DFT results

Mg5Au4Bi (P4/mmm, No. 123) was studied in r2SCAN, with independent particles, where its film extinction coefficient at 193 nm equals 1.56 and its 193 nm refractive index (RI) of the film equals 0.96.
Within r2SCAN meta-GGA, D019 yttrium trialuminide (P63/mmc, No. 194) is found to have a current spin polarization (I_maj − I_min)/(I_maj + I_min) of 0.00 %, a lowest Drude plasma frequency in any crystal direction of 3.54 eV, an ωp (maximum over directions) of 5.78 eV, a resistivity–MFP product of 18.0 10⁻¹⁶ Ω m², a resistivity × electron MFP, best axis of 10.9 10⁻¹⁶ Ω m² and a resistivity–mean free path product along the least favorable axis of 26.6 10⁻¹⁶ Ω m².
Within r2SCAN meta-GGA, Ti3GaN (Cmcm, No. 63) is found to have a r2SCAN electron-phonon resistivity at 300 K in the lowest-resistivity direction of 15.63 uOhm cm.
Within r2SCAN meta-GGA, CaSe2 (P4/nmm, No. 129) is found to have a computed Eg of 0.00 eV.
CeOs4B4 (P42/n) was studied in r2SCAN meta-GGA, where its ΔEf equals -0.47 eV/atom.
Within phonons at Γ and the response to a field (r2SCAN+rVV10), PbHfS3 (Pnma) (temperature: 300, carriers: electrons, doping: 19) is found to have a static dielectric constant εs (AMSET input) of 25.0 and an effective phonon energy for polar optical scattering of 26 meV.
Within r2SCAN meta-GGA, BaNb4O5F (P4/mmm, No. 123) is found to have a density of 6.89 g/cm³, an energy above the convex hull of competing phases of 45 meV/atom, a cohesive energy of 6.57 eV/atom and a Fermi-level density of states of 0.18 per eV per atom.
In2SiO5 (Pnnm, No. 58) was studied in HSE06 hybrid DFT, where its computed minimum vertical gap between the valence and conduction bands equals 4.03 eV, its density equals 4.90 g/cm³ and its energy above the convex hull of competing phases equals 52 meV/atom.